Calculated properties

formula	symmetry	system	experiment	theory	computed bandgap energy [eV]
CaMg₆Y₂	P6/mmm, hexagonal	-	-	HSE06 hybrid DFT	0.00
Mn6GeGa	Amm2	-	-	DFT (PBEsol)	0.00
ordered Ga₀.₂Al₀.₈N	Immm, orthorhombic	(001)-oriented surface, 7.2 Å slab	-	HSE06 hybrid DFT	1.77
Mo2C	Pnnm	-	Mo2C (hexagonal, L'3 type, P63/mmc): band gap = 0 eV (a metal, no gap)	HISS+SOC	0.00